Calculations on N<sub>5</sub>Sc<sub>4</sub>Y [I4/mmm] with PET-OMAD-S (machine-learned potential) yield a bulk modulus B<sub>0</sub> of 191 GPa.

With MACE-MPA-0 (machine-learned potential), we obtain for GeHf<sub>2</sub>O<sub>8</sub>Si [I-4] a bulk modulus B<sub>0</sub> of 223 GPa.